Calculated properties

NaBaNb2O6 (P4/mmm) by r²SCAN -> G 108 GPa, elastic modulus 272 GPa